Simulation summary

Al3V (I4/mmm), complex formed by an Al-site vacancy and an O interstitial, vacancy on the 2b Al site, D022 structure / r2SCAN (remark: not checked against measurements; it's magnetic in only some functionals) / relative formation energy of O (most stable site = 0) under extreme Al-rich conditions, at which a native defect forms at no energy cost: 3.23 eV / relative formation energy of O (most stable site = 0) under extreme V-rich conditions, at which a native defect forms at no energy cost: 0.68 eV / formation energy relative to the most stable O site, at the midpoint of the chemical potential range: 1.62 eV
PtSi (Pnma), off-center O on Si's site / r2SCAN (remark: not checked against measurements; a lower pair with a displaced host atom isn't counted; the crystal distorts easily, so it may depend on the cell; may depend on the cell's size; only metastable, as the same atoms are lower as a pair) / relative formation energy of O (most stable site = 0) under extreme Pt-rich conditions, at which a native defect forms at no energy cost: 1.74 eV / relative formation energy of O (most stable site = 0) under extreme Si-rich conditions, at which a native defect forms at no energy cost: 2.85 eV / formation energy relative to the most stable O site, at the midpoint of the chemical potential range: 2.29 eV